a shorted capacitor of wurtzite Al0.67Sc0.33N (0001) between Ti-ended TiN(111) electrodes, 8 cation planes thick, ordered alloy with zigzag chains of the rarer cation, at +1% biaxial strain, rock-salt TiN strained to fit the film, abrupt single-domain model, planes counted from the interface that the polarization points away from | r²SCAN+rVV10 (remark: not checked against measurements) | out-of-plane polar cation-anion offset in cation plane 1: 0.61 Å | out-of-plane polar cation-anion offset in cation plane 2: 0.50 Å | out-of-plane polar cation-anion offset in cation plane 3: 0.50 Å | out-of-plane polar cation-anion offset in cation plane 4: 0.51 Å | out-of-plane polar cation-anion offset in cation plane 5: 0.51 Å | out-of-plane polar cation-anion offset in cation plane 6: 0.51 Å
SrMoO3(001)/wz-Al0.67Sc0.33N(0001)/SrMoO3(001) heterostructure in short circuit with SrO electrode termination at both interfaces, 8 cation planes thick, ordered alloy with zigzag chains of the rarer cation, cubic perovskite SrMoO3 strained to fit the film, abrupt single-domain model, planes counted from the interface that the polarization points away from | r²SCAN+rVV10 (remark: not checked against measurements; an electrode reconstructed) | out-of-plane polar cation-anion offset in cation plane 1: 0.40 Å | out-of-plane polar cation-anion offset in cation plane 2: 0.33 Å | out-of-plane polar cation-anion offset in cation plane 3: 0.33 Å | out-of-plane polar cation-anion offset in cation plane 4: 0.33 Å | out-of-plane polar cation-anion offset in cation plane 5: 0.32 Å | out-of-plane polar cation-anion offset in cation plane 6: 0.33 Å
polar tetragonal (P4mm) KNbO3(001) slab between the (001) faces of two short-circuited gold electrodes, 17 cation planes thick, ending in KO, fcc Au strained to fit the film, abrupt single-domain model, planes counted from the interface that the polarization points away from | r²SCAN+rVV10 (remark: not checked against measurements) | out-of-plane polar cation-anion offset in cation plane 1: 0.27 Å | out-of-plane polar cation-anion offset in cation plane 2: 0.09 Å | out-of-plane polar cation-anion offset in cation plane 3: 0.10 Å | out-of-plane polar cation-anion offset in cation plane 4: 0.13 Å | out-of-plane polar cation-anion offset in cation plane 5: 0.08 Å | out-of-plane polar cation-anion offset in cation plane 6: 0.13 Å
Pca2_1 ZrO2(111) ferroelectric capacitor with Ir(111) electrodes under short-circuit boundary conditions, 6 cation planes thick, fcc Ir strained to fit the film, abrupt single-domain model, polarization counted from cubic fluorite, planes counted from the interface that the polarization points away from | r²SCAN+rVV10 (remark: not checked against measurements) | out-of-plane polar cation-anion offset in cation plane 1: 0.15 Å | out-of-plane polar cation-anion offset in cation plane 2: 0.19 Å | out-of-plane polar cation-anion offset in cation plane 3: 0.18 Å | out-of-plane polar cation-anion offset in cation plane 4: 0.18 Å | out-of-plane polar cation-anion offset in cation plane 5: 0.18 Å | out-of-plane polar cation-anion offset in cation plane 6: 0.24 Å
a shorted capacitor of tetragonal (P4mm) PbZr0.5Ti0.5O3 (001) between O-ended RuO2(101) electrodes, 11 cation planes thick, ending in PbO, ordered alloy, rutile RuO2 strained to fit the film, single domain, planes counted from the interface that the polarization points away from | r²SCAN+rVV10 (remark: not checked against measurements; the electrode is strained by up to 5.5%; an interface reacted) | out-of-plane polar cation-anion offset in cation plane 1: 0.59 Å | out-of-plane polar cation-anion offset in cation plane 2: 0.30 Å | out-of-plane polar cation-anion offset in cation plane 3: 0.41 Å | out-of-plane polar cation-anion offset in cation plane 4: 0.31 Å | out-of-plane polar cation-anion offset in cation plane 5: 0.41 Å | out-of-plane polar cation-anion offset in cation plane 6: 0.31 Å
wurtzite AlN(0001) capacitor with short-circuited Mo(110) electrodes, 8 cation planes thick, bcc Mo strained to fit the film, abrupt single-domain model, polarized from bottom to top, with one N moved from the film's outermost layer into the electrode at the top interface, one per 42 Å², neutral cell, planes counted from the interface that the polarization points away from | r²SCAN+rVV10 (remark: not checked against measurements) | out-of-plane polar cation-anion offset in cation plane 1: 0.59 Å | out-of-plane polar cation-anion offset in cation plane 2: 0.58 Å | out-of-plane polar cation-anion offset in cation plane 3: 0.58 Å | out-of-plane polar cation-anion offset in cation plane 4: 0.58 Å | out-of-plane polar cation-anion offset in cation plane 5: 0.58 Å | out-of-plane polar cation-anion offset in cation plane 6: 0.58 Å
shorted thin-film capacitor of wurtzite-structured ZnO(0001) with Si-terminated CoSi2(111) as top and bottom electrodes, 8 cation planes thick, fluorite-type CoSi2 strained to fit the film, abrupt single-domain model, planes counted from the interface that the polarization points away from | r²SCAN+rVV10 (remark: not checked against measurements; an electrode reconstructed) | out-of-plane polar cation-anion offset in cation plane 1: 0.69 Å | out-of-plane polar cation-anion offset in cation plane 2: 0.68 Å | out-of-plane polar cation-anion offset in cation plane 3: 0.66 Å | out-of-plane polar cation-anion offset in cation plane 4: 0.65 Å | out-of-plane polar cation-anion offset in cation plane 5: 0.64 Å | out-of-plane polar cation-anion offset in cation plane 6: 0.64 Å
Mo/o-Hf0.5Zr0.5O2/Mo stack in short circuit ((001)-oriented Pca2_1 film, (110)-oriented metal), 8 cation planes thick, ordered alloy, bcc Mo strained to fit the film, abrupt single-domain model, polarization counted from cubic fluorite, with 1/2 O added and 1/2 H added for each outermost cation at its top interface, polarized away from the top interface, planes counted from the interface that the polarization points away from | r²SCAN+rVV10 (remark: not checked against measurements) | out-of-plane polar cation-anion offset in cation plane 1: 0.25 Å | out-of-plane polar cation-anion offset in cation plane 2: 0.26 Å | out-of-plane polar cation-anion offset in cation plane 3: 0.28 Å | out-of-plane polar cation-anion offset in cation plane 4: 0.28 Å | out-of-plane polar cation-anion offset in cation plane 5: 0.28 Å | out-of-plane polar cation-anion offset in cation plane 6: 0.28 Å
wurtzite Al0.67Sc0.33N(0001) capacitor with short-circuited Pt(111) electrodes, 8 cation planes thick, ordered alloy with zigzag chains of the rarer cation, fcc Pt strained to fit the film, abrupt single-domain model, planes counted from the interface that the polarization points away from | r²SCAN+rVV10 (remark: not checked against measurements) | out-of-plane polar cation-anion offset in cation plane 1: 0.45 Å | out-of-plane polar cation-anion offset in cation plane 2: 0.52 Å | out-of-plane polar cation-anion offset in cation plane 3: 0.52 Å | out-of-plane polar cation-anion offset in cation plane 4: 0.51 Å | out-of-plane polar cation-anion offset in cation plane 5: 0.51 Å | out-of-plane polar cation-anion offset in cation plane 6: 0.51 Å
Pca2_1 Hf0.5Zr0.5O2(111) ferroelectric capacitor with Ir(111) electrodes under short-circuit boundary conditions, 6 cation planes thick, ordered alloy, fcc Ir strained to fit the film, abrupt single-domain model, polarization counted from cubic fluorite, planes counted from the interface that the polarization points away from | r²SCAN+rVV10 (remark: not checked against measurements) | out-of-plane polar cation-anion offset in cation plane 1: 0.13 Å | out-of-plane polar cation-anion offset in cation plane 2: 0.18 Å | out-of-plane polar cation-anion offset in cation plane 3: 0.18 Å | out-of-plane polar cation-anion offset in cation plane 4: 0.18 Å | out-of-plane polar cation-anion offset in cation plane 5: 0.17 Å | out-of-plane polar cation-anion offset in cation plane 6: 0.24 Å
Pca2_1 ZrO2(111) ferroelectric capacitor with Rh(111) electrodes under short-circuit boundary conditions, 6 cation planes thick, fcc Rh strained to fit the film, abrupt single-domain model, polarization counted from cubic fluorite, planes counted from the interface that the polarization points away from | r²SCAN+rVV10 (remark: not checked against measurements) | out-of-plane polar cation-anion offset in cation plane 1: 0.15 Å | out-of-plane polar cation-anion offset in cation plane 2: 0.19 Å | out-of-plane polar cation-anion offset in cation plane 3: 0.18 Å | out-of-plane polar cation-anion offset in cation plane 4: 0.18 Å | out-of-plane polar cation-anion offset in cation plane 5: 0.17 Å | out-of-plane polar cation-anion offset in cation plane 6: 0.23 Å
NiAl(001)/KNbO3(001)/NiAl(001) capacitor (P4mm film, Ni-terminated electrodes) under short-circuit boundary conditions, 17 cation planes thick, ending in KO, CsCl-type NiAl strained to fit the film, abrupt single-domain model, planes counted from the interface that the polarization points away from | r²SCAN+rVV10 (remark: not checked against measurements) | out-of-plane polar cation-anion offset in cation plane 1: 0.34 Å | out-of-plane polar cation-anion offset in cation plane 2: 0.05 Å | out-of-plane polar cation-anion offset in cation plane 3: 0.09 Å | out-of-plane polar cation-anion offset in cation plane 4: 0.10 Å | out-of-plane polar cation-anion offset in cation plane 5: 0.06 Å | out-of-plane polar cation-anion offset in cation plane 6: 0.10 Å